Calculated properties

Formula; System; Method; Remark; Result
Se-doped InAs (F-43m, 5.6×10²⁰ cm⁻³, 3.12% of As sites substituted); periodic array of neutral dopants, at the undoped r2SCAN+rVV10 lattice, no spin-orbit coupling; HSE06 on r2SCAN geometries; this method missed its lab check; "shift of the absorption onset to higher energy on filling the rigid bands of the undoped host with as many electrons 1.467 eV; optical effective mass for the same electron doping modeled by a rigid Fermi-level shift in the undoped host 0.230 mₑ; unscreened plasma energy of the undoped host in the rigid-band approximation at the same electron concentration 1.83 eV"
InGaZnO4 (space group R3m) with 6.25% Sn substitution on the Ga sublattice (7.7×10²⁰ cm⁻³); crystal with Ga and Zn in separate layers, periodic array of neutral dopants, at the undoped r2SCAN lattice, no spin-orbit coupling; LAK on r2SCAN geometries; the same calculation in HSE06 missed its lab check; "shift of the absorption onset to higher energy on filling the rigid bands of the undoped host with as many electrons 0.979 eV; optical effective mass for the same electron doping modeled by a rigid Fermi-level shift in the undoped host 0.394 mₑ; unscreened plasma energy of the undoped host in the rigid-band approximation at the same electron concentration 1.64 eV"
heavily arsenic-doped germanium (Fd-3m, 3.12% of sites substituted, 1.4×10²¹ cm⁻³); periodic array of neutral dopants, at the undoped r2SCAN lattice, no spin-orbit coupling, conduction band edge taken at L; TASK on r2SCAN geometries; "the same calculation in HSE06 missed its lab check; the sampled k-points may miss some valleys"; "optical band gap widening (undoped host, same electron concentration, jellium background) 0.659 eV; optical effective mass for the same electron doping modelled by a uniform neutralising background instead of dopants 0.193 mₑ; Drude plasma frequency of the pristine host with the same electron concentration and a uniform compensating background 3.12 eV"
β polymorph of Ga2O3 (C2/m) with 9.5×10²⁰ cerium atoms per cm³ in place of 2.5% of its gallium atoms; periodic array of neutral dopants, site beside 6 O, at the undoped r2SCAN lattice, no spin-orbit coupling; TASK on r2SCAN geometries; "the same calculation in HSE06 missed its lab check; dopant states pin the Fermi level, so the carrier count is an estimate"; "shift of the absorption onset to higher energy on filling the rigid bands of the undoped host with as many electrons 0.447 eV; optical effective mass for the same electron doping modeled by a rigid Fermi-level shift in the undoped host 0.357 mₑ; unscreened plasma energy of the undoped host in the rigid-band approximation at the same electron concentration 0.978 eV"